Calculated properties

When neutral O at an interstitial site (Oᵢ) in cubic rubidium hexaiodoplatinate(IV) (36-atom simulation cell, with respect to the elemental phases) is calculated with PBE (remark: doubtful), the defect formation enthalpy ΔH_f is 1.78 eV. When the (010) surface of Ba3Cd2Sb4 in C2/m (4.9 Å film) is calculated with PBE, the E_vac − E_VBM is 3.27 eV.